DFT results

Compound & System & Functional & Remark & Average adatom–adatom binding energy per atom of the cluster, isolated-adatom reference (positive = attractive) [eV] & Formation energy per atom with respect to bulk metal [eV] & Cluster binding energy per atom with respect to atoms in vacuum (> 0 if bound) [eV] \\
\hline
a 2-atom Ti cluster on bare wurtzite ZnO(10-10) & lowest form found, including any reaction with the surface & r2SCAN+rVV10 & this method missed its lab check; may include a change of the surface itself; it reacts with the surface, and a lower structure may well be missing & 0.51 & -2.33 & 7.21 \\